crystal  symmetry  functional  result
Gd2TeO6  No. 19  r2SCAN meta-GGA  shortest Te–O bond length 1.90 Å; shortest Gd–O bond length 2.27 Å
Eu3VO5(OH)3  No. 11  r2SCAN meta-GGA  average QTAIM charge of Eu 2.01 e; average QTAIM charge of V 2.29 e; average QTAIM charge of O -1.25 e; average QTAIM charge of H 0.56 e